| formula | symmetry | system | method | remark | relative energy vs. I4mm ordering [meV/atom] |
|---|---|---|---|---|---|
| FeMnO7Sr3 | No. 65 | - | r2SCAN+rVV10 | doubtful: it includes the strain energy of another functional's geometry | 1.150 |
| VWMoPd | P4/nmm | - | PET-OMat-S (machine-learned potential) | - | 43.94 |
| La2Lu2SiGeO | Cmcm | - | BEEF-vdW | doubtful: it includes the strain energy of another functional's geometry | 0.896 |
| KLi4Rb3Te4 | No. 25 | - | PET-OMat-S+D3(BJ) (machine-learned potential) | - | -0.287 |
| BrF2I3Rb2 | No. 25 | - | HSE06 | - | -5.306 |
| MgRu2ScZr2 | No. 99 | - | vdW-DF | doubtful: it includes the strain energy of another functional's geometry | -4.191 |
| AsCo2MgP | No. 42 | Fmm2 order | TM | doubtful: it includes the strain energy of another functional's geometry | -7.719 |
| BaHfS4Sr | No. 63 | - | HISS | doubtful: it includes the strain energy of another functional's geometry | 0.775 |
| AsCa4K4P3 | No. 25 | - | BEEF-vdW | doubtful: it includes the strain energy of another functional's geometry | 0.123 |
| BaI2MgS2Sr | No. 65 | - | HSE06 | - | 0.023 |
| CsI4MgRb | No. 63 | - | r²SCAN | - | 0.450 |
| CoNi4PdPt2Si4 | No. 38 | - | r2SCAN+SOC | doubtful: it includes the strain energy of another functional's geometry | -6.178 |
| AlGaInSb3 | No. 1 | Cm order | SevenNet-0 (machine-learned potential) | - | -5.697 |
| SrCo2GeP | Cm | - | LDA | doubtful: it includes the strain energy of another functional's geometry | -1.465 |
| Hf4Ag3PdCu4 | Cmmm | - | rev-vdW-DF2 | doubtful: it includes the strain energy of another functional's geometry | -0.398 |
| AlBaO4Pr | No. 63 | - | HSE06 | doubtful: it includes the strain energy of another functional's geometry | 2.230 |